Computed values

Compound & Symmetry & Method & Result \\
\hline
ZrTiSe4 & Imma & r²SCAN+rVV10 & volumetric mass density 5.23 g/cc; energy above the lowest-energy combination of other phases 30 meV/atom; atomization energy per atom 5.02 eV/atom; total density of states (TDOS) at EF 0.03 per eV per atom \\
Nowotny–Juza LiPZn & - & r²SCAN+rVV10 & net magnetization 0.00 Bohr magnetons per atom \\
1T-RhTe2 & P-3m1, no. 164 & r²SCAN+rVV10 & ΔEf -0.44 eV/atom \\
O5SZr & P4/nmm, no. 129 & r2SCAN & volume per atom 12.9 Å³ per atom \\
Na2TaWO6 & P4/mmm & r²SCAN+rVV10 & volumetric mass density 7.07 g/cc; energy above the lowest-energy combination of other phases 32 meV/atom; atomization energy per atom 6.21 eV/atom; total density of states (TDOS) at EF 0.15 per eV per atom \\
barium germanide (BaGe5) & P6/mmm, no. 191 & r2SCAN & ΔEf -0.11 eV/atom \\
uranium zirconium oxide (UZrO5) & Cmcm, no. 63 & r²SCAN+rVV10 & ΔEf -3.36 eV/atom \\
ClI4InSn2 & I4/mcm, no. 140 & r2SCAN & calculated band gap 2.24 eV \\
B5Nb3Si & P-62m, no. 189 & r2SCAN & solar absorptivity of a planar surface 25 %; plasmonic figure of merit −ε′/ε″ at 633 nm 0.89; reflectance at 633 nm 73 % \\
ScZrGe2 & Cmcm & a learned potential, quasi-harmonic to first order, on a structure that the potential relaxed and DFT didn't & thermal expansion coefficient along the c axis at 300 K from a machine-learned potential 11.4 ppm/°C \\
cesium rubidium palladium carbide (CsRbPdC2) & P3m1, no. 156 & r²SCAN+rVV10 & volumetric mass density 4.24 g/cc; energy above the lowest-energy combination of other phases 20 meV/atom; atomization energy per atom 4.32 eV/atom \\
lanthanum cobalt manganese oxide (La2CoMnO6) & R-3, no. 148 & r²SCAN+U & ΔEf -2.84 eV/atom \\